Computed values

| Compound | Space group | Functional | Result |
|---|---|---|---|
| CrO6PaSi | No. 163 | r2SCAN+U | average Bader volume per Cr atom 8.3 Å3; average Bader volume per Pa atom 15.2 Å3; average Bader volume per Si atom 2.6 Å3; average Bader volume per O atom 11.6 Å3 |
| AlGa4Zn7 | No. 164 | r²SCAN | average Bader volume per Zn atom 15.2 Å3; average Bader volume per Ga atom 16.6 Å3; average Bader volume per Al atom 13.6 Å3 |